{"formula": "HfGeO4(100) surface", "sg": "#113", "case": "9.2 Å film", "xc": "DFT (r2SCAN)", "ionization potential [eV]": 7.7}
{"formula": "In2GaAlS6(010) surface", "sg": "#15", "case": "7.8 Å film", "xc": "hybrid DFT (HSE06)", "ionization potential [eV]": 6.6}
{"formula": "InAl2P2As(010) surface", "sg": "#8", "case": "8.0 Å film", "xc": "HSEsol", "ionization potential [eV]": 6.0}
{"formula": "MnPt3O8", "case": "neutral oxygen-site vacancy (next to 1 Mn and 2 Pt) in a sheet, 36-atom cell", "xc": "hybrid DFT (HSE06)", "remark": "not the ground state", "ionization potential [eV]": 8.1}
{"formula": "Cs2ThH2S4(110) surface", "sg": "#2", "case": "6.5 Å film", "xc": "optPBE-vdW", "ionization potential [eV]": 4.8}
{"formula": "Sn2GeS2Se4", "sg": "#12", "case": "2D sheet, 1 layer", "xc": "SCAN+rVV10", "ionization potential [eV]": 6.2}
{"formula": "Na2PdH6(111) surface", "sg": "#225", "case": "4.2 Å film", "xc": "WC", "ionization potential [eV]": 5.7}
{"formula": "Hf2SSe3", "sg": "#10", "case": "2D sheet, 1 layer", "xc": "DFT (r2SCAN)", "ionization potential [eV]": 6.0}